Simulation summary

formula  symmetry  system  method  remark  result
the gas-phase silylation Ti(N(CH3)2)2Cl2 + Si2H6 → Ti(N(CH3)2)2(SiH3)Cl + SiH3Cl  -  -  PW6B95-D3(BJ)//ωB97X-D3(BJ)  not checked against measurements  singlet TS enthalpy relative to isolated reactants (T = 298 K) 143.1 kJ/mol
polar orthorhombic (Pca21) ZrO$_2$ with Ca on 3.12% of the cation sites and Nb on 6.25% of the cation sites  -  zero external stress, one special quasi-random Zr$_{29}$Nb$_2$CaO$_{64}$ cell, domain-wall-free switching with interchange of the spacer and polar layers  r²SCAN+rVV10  the band's highest image may be no saddle; another path to the same state is lower  volume per cation site (TS) 36.88 Å^3; calculated electronic band gap (at the transition state) 4.1 eV
hydroxylated m-HfO$_2$(-111) with 2.3 terminal and 2.3 bridging OH groups per nm²  -  band of the antisymmetric Ga-C stretch of CH2 bonded to C and Ga (one mode per cell) at the reacting site after the step O-H* + GaEt3 → O-GaEt2* + C2H6, computational cell 1.3 nm² in area  GGA-PBEsol  not checked against measurements; the product may have lower forms  IR intensity per cell with the field normal to the surface 2.2 km/mol
dissociation of adsorbed SiH$_3$Cl into adsorbed SiH$_2$Cl and adsorbed H on Ni-terminated δ-Ni$_2$Si(100), axes ordered b < a < c, at a PF$_3$ precoverage of 2.9 nm⁻²  -  slab area 1.05 × 10⁻¹⁴ cm² per cell  harmonic transition-state theory on r²SCAN+rVV10//rev-vdW-DF2  the same calculation in rev-vdW-DF2 missed its lab check on clean surfaces' barriers; an adsorbed state may be short-lived; it may split as it lands  log10 k$_f$(200 °C) in s⁻¹ 13.0; log10 k$_f$(300 °C) in s⁻¹ 13.1; log10 k$_f$(400 °C) in s⁻¹ 13.1
corundum (Al$_2$O$_3$)  -  Zn-on-Al substitution neighboring an O vacancy, ground-state configuration in each charge state  HSE  not checked against measurements  charge-state -1 relaxation volume, Fermi level pinned to the valence band edge 3.0 Å^3; relaxation volume for q = -1, E$_F$ at the CBM -5.2 Å^3; strain derivative of the defect formation energy, dE_f/dε, for biaxial tension in the (001) plane, q = -1, E$_F$ at the VBM -142 meV/%; minimum ∂E$_{form}$/∂ε over orientations, uniaxial tension along [100] with lateral relaxation, charge state -1, Fermi level at E$_v$ -81 meV/%; maximum strain derivative of the defect formation energy over orientations, uniaxial tension along [100], charge state -1, Fermi level at the VBM -14 meV/%
Se$_2$W  -  knocked-on selenium atom, 2H polytype, coordination 3 to W, 168-atom box at 0 K, r2SCAN+rVV10-relaxed lattice, recoil direction about 3° from [11-20], 47° away from a neighbour bond, impact parameter 0.2 Å relative to the Se atom 3.3 Å ahead, single 29.7 eV recoil trajectory  RPBE on r²SCAN geometries  not checked against measurements  excess energy of the relaxed damaged cell over the undamaged cell 6.64 eV
gas-phase PtHF$_5$ + AlH$_3$ ligand-exchange product complex before dissociation into PtH$_2$F$_4$ and AlH$_2$F  -  triplet electronic state  ωB97X-D3(BJ)  a species has a lower, rearranged form  relative entropy at 298 K and 1 bar (vs. separated reactants) -144.0 J/(mol K)
amorphous In-Zn oxide (In:Zn = 5:1)  -  In atom (bonded to 6 O; 3.72 Å from the defect) at an O vacancy (charge +2; the missing O was bonded to 3 In; nearest metals In at 2.3 Å, In at 2.5 Å, In at 2.8 Å, In at 3.2 Å and In at 3.2 Å)  r²SCAN  not checked against measurements; a learned potential made the glass; without the cell's charged background, about 0.2 eV higher per unit of positive charge; with the core hole its sign may differ  initial-state ΔBE(In 1s) vs. the In mean in the defect-free film 0.02 eV; In 1s binding energy shift in the initial-state approximation, relative to the same atom without the defect 0.28 eV
InP  -  C-on-P substitution neighboring antisite P on the In sublattice, charge +1, C3v symmetry, local vibrational mode: the 7th highest of 8 found about its light atoms, in a phonon gap  r²SCAN  its lab check passed, but had no case like this; further local modes may be missing  harmonic wavenumber ν̃ 210 cm-1; harmonic LVM frequency (defect carbon as ¹³C instead of ¹²C) 210 cm-1
the reaction RhCl(CO)2* → Rh(CO)2* + Cl* on Si-terminated MnP-type RhSi(011) (axes b < a < c) precovered with 7.6 I per nm²  -  1.58 nm² cell  harmonic transition-state theory on RPBE//rev-vdW-DF2  any barrier to entering the layer is left out; the saddle is mainly another motion than the bond's breaking; may be too fast, as any rise to the separated fragments isn't counted  log10 of the reactive sticking coefficient at 300 °C, neglecting site blocking by the layer -16.4
initially bare Nb(110), after adsorbing 9.8 Br per nm²  -  removal of one surface atom as NbBr3(g), 0.92 nm² cell  RPBE//r²SCAN+rVV10  not checked against measurements; an upper bound  energy cost of removal at the easiest site found, with any ligands abstracted from the surface 1.29 eV
a single Zn adatom at a close-packed step of W(110)  -  -  transition-state theory on r²SCAN+rVV10  this method missed its lab check on barriers; the slab's magnetism may be an artefact  rate constant k(25 °C) per path for descent of the step by hopping 36000 s⁻¹; rate constant k(100 °C) per path for descent of the step by hopping 1.3e+06 s⁻¹; rate constant k(250 °C) per path for descent of the step by hopping 8.3e+07 s⁻¹; rate constant k(400 °C) per path for descent of the step by hopping 8.2e+08 s⁻¹
rutile O$_2$Sn  -  Zn-on-Sn substitution neighboring H in an interstitial position, charge 0, spin 1/2, about C1 symmetry, nucleus: O with 2 Sn at 2.15 to 2.16 Å and 1 Zn at 2.35 Å, with the most spin  r²SCAN on HSE06 geometries  in a test radical the isotropic part was over 25% off the all-electron value  isotropic ¹⁷O HFCC -96.9 MHz; ¹⁷O anisotropic hfi parameter (A∥ − a)/2 -120 MHz
4H-SiC  P63mc  B on C's site next to Mg on Si's site, on the hexagonal site of C and the hexagonal site of Si, net spin 0 μB at charge +3 and 1 μB at charge +2, in a metastable form at charge +2  HSE  it has rearranged away from the named sites; the same atoms are lower as another defect; one charge is never the lowest (negative U); from an extrapolated curve; such barriers missed their lab check, and real ones can be far lower  classical electron-capture energy barrier from the crossing of the configuration-coordinate curves, initial charge +3 1.06 eV
initially bare Ta(110), after adsorbing 3.3 O per nm²  -  0.92 nm² cell  RPBE//r²SCAN+rVV10  r2SCAN+rVV10 missed its lab check on level shifts  work function (WF) 4.22 eV; work function change upon surface modification -0.41 eV
2H-MoTe2 (P63/mmc) with As on 1% of the Te sites (2.6×10²⁰ cm⁻³)  -  bulk layered crystal, periodic array of neutral dopants, at the undoped r2SCAN+rVV10 lattice  r²SCAN on r²SCAN+rVV10 geometries  not checked against measurements  change in the Fermi level's distance below the VBM on including SOC (rigid bands of the undoped host holding as many holes) -0.013 eV
C$_2$H$_4$* → CH$_2$CH* + H* step on the (101) face of Al/Cu-terminated θ-CuAl$_2$  -  -  RPBE//rev-vdW-DF2  -  forward activation barrier from the adsorbed reactant 1.31 eV; transition-state energy referenced to the vapor-phase reactant 1.40 eV
amorphous SiO$_2$ with a surface OH density of 4.1 nm⁻²  -  band of the C-C stretch of CH bonded to two C and Ru (the higher in wavenumber of 2 such; 2 modes per cell) at the reacting site before the step O-H* + O-Ru(C5H5)* → (O)2Ru* + CpH (earlier: RuCp2 binds at O-H and loses Cp as CpH), computational cell 1.5 nm² in area  r²SCAN+rVV10  such values missed their lab check in r2SCAN+rVV10; one small patch, and a learned potential made the glass  intensity-weighted average harmonic wavenumber 1371 cm-1; harmonic vibrational frequency upon H-to-D isotopic substitution 1341 cm-1
Hf  P6$_3$/mmc, No. 194  Se substituting for Hf at the I2 intrinsic stacking fault on (0001)  r²SCAN  not checked against measurements; a lower structure may be missing  segregation energy at the site closest to the fault plane (negative = bound) -0.576 eV
bare Rh(111)  -  band of the bend of NH bonded to N and two Rh (the higher in wavenumber of 2 such; one mode per cell) at the reacting site after the step N2H4 → NHNH2* + H* (N2H4 dissociates at a bond to H), 1.0 nm² cell  GGA-PBEsol  such values missed their lab check in r2SCAN+rVV10; the product may have lower forms  band position (harmonic approximation) 1256 cm-1
AsGa  -  antisite As on the Ga sublattice neighboring a B-on-Ga substitution, charge +1, spin 1/2, about Cs symmetry, nucleus: Ga with 4 As at 2.45 to 2.46 Å, 10.52 Å from the atom with the most spin  HSE  the isotropic part lacks core polarization  ⁶⁹Ga principal hyperfine coupling constant (smallest in magnitude) 44.8 MHz; ⁶⁹Ga A-tensor eigenvalue of intermediate magnitude 45.2 MHz; ⁶⁹Ga principal hyperfine coupling constant (largest in magnitude) 51.0 MHz
RhAl  Pm-3m  Au migration by the vacancy mechanism, on Rh's site, paired with a vacancy of Rh  optB86b-vdW on r²SCAN geometries  not checked against measurements; an upper bound; activation energies built on it missed their lab check  3D migration barrier 3.38 eV; highest transition-state energy among the impurity hops, referenced to the ground-state impurity–vacancy complex 2.25 eV
V_As + Cl near the Al$_2$O$_3$/In$_{0.5}$Ga$_{0.5}$As(001) interface with cation termination  -  d = 2.0 Å into In$_{0.5}$Ga$_{0.5}$As, measured from interface 1 (Al$_2$O$_3$ on the upper, cation-terminated (001) face of In$_{0.5}$Ga$_{0.5}$As)  HSE  one site in one model; one charge is only metastable; this method missed its lab check  +2/+1 trap level above the In$_{0.5}$Ga$_{0.5}$As valence band edge 0.88 eV; +2/0 trap level above the In$_{0.5}$Ga$_{0.5}$As valence band edge 0.61 eV
monoclinic Ga$_2$O$_3$  -  H in an interstitial position neighboring an O interstitial, overall spin moment 1 μB when the defect charge is +2, 0 μB when it is +1  r²SCAN + one-dimensional multiphonon theory with HSE06 coupling  the pair isn't bound at some charges; other routes probably dominate; such values missed their lab check badly, and real capture can be far faster  σ$_n$ (direct multiphonon, 300 K, q = +2) 2.5e-19 cm²